We ran derived from HSE06, and from the study of doping limits (r²SCAN, against HSE06's band edges) on In5As3Se3 (space group Cm) and found that its span between the two doping limits is 0.32 eV.
When the (301) surface of Mn5Sn7 (space group I4mm) is calculated with DFT (r2SCAN), the surface energy is 0.8 J/m2.